{"compound": "am-InGaZnO4", "system": "O atom (bonded to 1 In, 2 Ga and 1 Zn; 2.61 Å from the defect) at an O vacancy holding two H (charge 0; as two H on metals; the missing O was bonded to 3 In and 1 Zn; nearest metals Zn at 1.9 Å, In at 2.2 Å, In at 2.2 Å, In at 2.3 Å and Zn at 3.0 Å)", "method": "LAK on r²SCAN geometries", "remark": "such values missed their lab check; a learned potential made the glass", "electric quadrupole coupling constant C_Q of the O-17 nucleus [MHz]": 1.28}
{"compound": "amorphous In-Ga-Zn-O (In:Ga:Zn = 1:3:6)", "system": "O atom (bonded to 2 Ga and 1 Zn at 1.84 to 1.92 Å), quenched structure 4, no defects", "method": "r²SCAN with semicore states", "remark": "such values missed their lab check; a learned potential made the glass; the sign means little, as η is near 1", "electric quadrupole coupling constant C_Q of the O-17 nucleus [MHz]": 4.55}
{"compound": "amorphous In-Ga mixed oxide with a molar In-to-Ga ratio of 1:1", "system": "O atom (bonded to 4 In; 3.95 Å from the defect) at an O vacancy (charge 0; the missing O was bonded to 2 In and 1 Ga; nearest metals In at 1.6 Å, In at 1.8 Å, Ga at 2.2 Å, Ga at 3.6 Å and Ga at 3.7 Å)", "method": "r2SCAN", "remark": "such values missed their lab check; a learned potential made the glass", "electric quadrupole coupling constant C_Q of the O-17 nucleus [MHz]": 3.16, "EFG asymmetry parameter η": 0.78}
{"compound": "amorphous In-Ga-Zn-O (In:Ga:Zn = 3:2:1)", "system": "O atom (bonded to 2 In, 1 Ga and 1 Zn at 1.82 to 2.34 Å), quenched structure 1, no defects", "method": "r2SCAN", "remark": "such values missed their lab check; a learned potential made the glass", "electric quadrupole coupling constant C_Q of the O-17 nucleus [MHz]": -3.07, "EFG asymmetry parameter η": 0.36}